r2SCAN run on low-density amorphous InGaZnO4 (5.24 g/cm³), Zn atom (bonded to 4 O; 3.44 Å from the defect) at interstitial H (charge -1; as H on metal; nearest metals Zn at 1.6 Å, Zn at 1.7 Å, In at 3.3 Å, Zn at 3.4 Å and Zn at 3.4 Å) (remark: such values missed their lab check; a learned potential made the glass; usually not the lowest form at this charge) finished: ⁶⁷Zn quadrupolar coupling constant C_Q = -18.2 MHz, EFG tensor asymmetry = 0.65